With HSE, we obtain for diffusion of interstitial Sb in gallium(III) phosphide in No. 216 (zinc-blende, q = +1) a migration barrier (in all three dimensions) of 1.25 eV.
With HSE, we obtain for diffusion of interstitial Pt in zirconium oxide in No. 14 (monoclinic, q = +2) a migration barrier (along [1 0 1]) of 3.75 eV.
With r2SCAN+rVV10 on a learned potential's paths, we obtain for Al migration by the vacancy mechanism in Al4Sb3As in P-43m (charge: 3, path: the easiest) a migration barrier of 1.74 eV.
With r²SCAN, we obtain for diffusion of interstitial Cu in yttrium aluminum garnet (garnet, q = +1) (remark: this method missed its lab check) a migration barrier (in all three dimensions) of 0.41 eV.
Calculations on diffusion of interstitial Na in ordered Si₀.₅Ge₀.₅ (ordered zinc-blende, q = +1) with RPA+ on r2SCAN's orbitals yield a migration barrier (in all three dimensions) of 1.10 eV.
Calculations on diffusion of Si-site Sn via Si vacancies in carborundum in No. 216 (3C, q = +1, unpaired electrons: 1) with HSE yield a migration barrier (in all three dimensions) of 7.95 eV and a top of the highest hop in which the guest moves of 6.82 eV.
Calculations on diffusion of interstitial Si in aluminium oxide (corundum, q = +4) with RPA+ on r2SCAN's orbitals (remark: r2SCAN's barrier changed by +0.51 eV from the smaller supercell to the larger, so it may not be converged in the cell's size; this method missed its lab check) yield a migration barrier (in all three dimensions) of 3.36 eV.
Calculations on Ru migration by the interstitial mechanism in GaAs (zinc-blende, charge 0, unpaired electrons: 2) with HSE (remark: The search reached its limit of time before it had tried every likely hop, so a lower path is likelier than usual) yield a migration barrier (in all three dimensions) of 0.92 eV.